Calculated properties

Within r2SCAN, Ir2MnGa (P4/mmm) is found to have a resistivity times mean free path along worst axis of 32.2 ×10⁻¹⁶ Ω m².
NiPd2Pt (P4/mmm) was studied in r2SCAN, where its resistivity times mean free path along worst axis equals 9.74 ×10⁻¹⁶ Ω m² and its spin polarisation of current equals 17 %.
PuAg2Ba3O9 (#164) was studied in r2SCAN, where its resistivity times mean free path along worst axis equals 524 ×10⁻¹⁶ Ω m².
Within r2SCAN, In2YBa (#123) is found to have a resistivity times mean free path along worst axis of 31.0 ×10⁻¹⁶ Ω m².
Within r2SCAN, V2NiGe (P4/mmm) is found to have a resistivity times mean free path along worst axis of 32.8 ×10⁻¹⁶ Ω m².
Cu3Pd12Nb (#123) was studied in r2SCAN, where its resistivity times mean free path along worst axis equals 30.0 ×10⁻¹⁶ Ω m².
InCuBa (#62) was studied in r2SCAN, where its resistivity times mean free path along worst axis equals 67.2 ×10⁻¹⁶ Ω m².
Within r2SCAN, schreibersite (NiFe2P) is found to have a resistivity times mean free path along worst axis of 31.0 ×10⁻¹⁶ Ω m² and a spin polarisation of current of 63 %.
Within r2SCAN, IrRh5Y6 (#65) is found to have a resistivity times mean free path along worst axis of 19.8 ×10⁻¹⁶ Ω m².
Rh5Mg2GeP2 (#127) was studied in r2SCAN, where its resistivity times mean free path along worst axis equals 36.6 ×10⁻¹⁶ Ω m².
Within r2SCAN, ZnCuRhMn (#119) is found to have a resistivity times mean free path along worst axis of 27.4 ×10⁻¹⁶ Ω m².
Bi5In3Ba2 (#72) was studied in r2SCAN+rVV10, where its resistivity times mean free path along worst axis equals 295 ×10⁻¹⁶ Ω m².
RuNiTi2 (#123) was studied in r2SCAN, where its resistivity times mean free path along worst axis equals 22.5 ×10⁻¹⁶ Ω m².
AlCu2LaGe (#129) was studied in r2SCAN, where its resistivity times mean free path along worst axis equals 19.4 ×10⁻¹⁶ Ω m².
In5Zn3Ba2 (#115) was studied in r2SCAN, where its resistivity times mean free path along worst axis equals 31.1 ×10⁻¹⁶ Ω m².
Sr2Ba (#166) was studied in r2SCAN, where its resistivity times mean free path along worst axis equals 65.2 ×10⁻¹⁶ Ω m².
Ru5Zr3B2 (#127) was studied in r2SCAN, where its resistivity times mean free path along worst axis equals 18.0 ×10⁻¹⁶ Ω m².
Within r2SCAN, La3Y2TaN6 (C2/m) is found to have a resistivity times mean free path along worst axis of 20.4 ×10⁻¹⁶ Ω m².
Ni5Te (#189) was studied in r2SCAN, where its resistivity times mean free path along worst axis equals 14.5 ×10⁻¹⁶ Ω m².
Within r2SCAN, Y6SnGe2S3 (C2/m) is found to have a resistivity times mean free path along worst axis of 62.9 ×10⁻¹⁶ Ω m².
Within r2SCAN, La4ScMg5 (P4/mmm) is found to have a resistivity times mean free path along worst axis of 89.9 ×10⁻¹⁶ Ω m².
Within r2SCAN, SrYPd2Al4 (Amm2) is found to have a resistivity times mean free path along worst axis of 23.9 ×10⁻¹⁶ Ω m².
SrMnAuP (P4/nmm) was studied in r2SCAN, where its resistivity times mean free path along worst axis equals 123 ×10⁻¹⁶ Ω m².
Within r2SCAN, La3NiPt2 (Pnma) is found to have a resistivity times mean free path along worst axis of 52.0 ×10⁻¹⁶ Ω m².
Sn3GaPd (#12) was studied in r2SCAN, where its resistivity times mean free path along worst axis equals 27.6 ×10⁻¹⁶ Ω m².
PdLa8As3Te4 (#166) was studied in r2SCAN+rVV10, where its resistivity times mean free path along worst axis equals 51.3 ×10⁻¹⁶ Ω m² and its spin polarisation of current equals -5 %.
Within r2SCAN, AlMg3Ba (#11) is found to have a resistivity times mean free path along worst axis of 51.0 ×10⁻¹⁶ Ω m².
Within r2SCAN, AlGaPt4La2 (#164) is found to have a resistivity times mean free path along worst axis of 19.8 ×10⁻¹⁶ Ω m².
Within r2SCAN, Ru5VNb6 (#65) is found to have a resistivity times mean free path along worst axis of 20.3 ×10⁻¹⁶ Ω m².
Within r2SCAN, Al7Ag2Ca2Sr (#166) is found to have a resistivity times mean free path along worst axis of 29.6 ×10⁻¹⁶ Ω m².
Ga8CuPd2 (#12) was studied in r2SCAN, where its resistivity times mean free path along worst axis equals 24.7 ×10⁻¹⁶ Ω m².
Ir2Mg2Ge (#15) was studied in r2SCAN, where its resistivity times mean free path along worst axis equals 116 ×10⁻¹⁶ Ω m².